DFT results

Ti3WN2 (Imma) by MACE-MPA-0 (machine-learned potential) -> energy of formation -1.08 eV per atom
CdGaSn2 (P4/mmm, tetragonal) by optPBE-vdW -> energy of formation 0.06 eV per atom
InBrCl2 (P1, triclinic) by rVV10 -> energy of formation -1.22 eV per atom
RhPt2Al4 (R-3m, rhombohedral) by HSE -> energy of formation -1.23 eV per atom
InPt2Si2 (C2/m) by HSE -> energy of formation -0.60 eV per atom
HfSiS4 (I41/amd, tetragonal) by r²SCAN -> energy of formation -1.18 eV per atom
Ga4N2PSb (Cm) by HSE -> energy of formation -0.03 eV per atom
RbCsS (P4/nmm, tetragonal) by r²SCAN -> energy of formation -1.13 eV per atom
Fr2Tl2I3Br (Pm) by GGA-PBEsol -> energy of formation -1.20 eV per atom
AlGa3S2Se4 (Cm, monoclinic) by r²SCAN -> energy of formation -0.80 eV per atom
CdSnSTe (Cm, monoclinic) by GGA-PBEsol -> energy of formation -0.32 eV per atom
AuCuHgSiS4 (I-4, tetragonal) by GGA-PBEsol -> energy of formation -0.33 eV per atom
Au2SiSb (R-3m, rhombohedral) by r²SCAN -> energy of formation 0.09 eV per atom
AgGeP (R3m, rhombohedral) by DFT-LDA -> energy of formation 0.25 eV per atom
VAsP (C2/m, monoclinic) by DFT-LDA -> energy of formation -0.57 eV per atom
C2SbO3 (C2/m, monoclinic) by MACE-MPA-0+D3(BJ) (machine-learned potential) (remark: doubtful: it relaxed to a cell whose proportions differ from the given one's by over 8%) -> energy of formation -0.99 eV per atom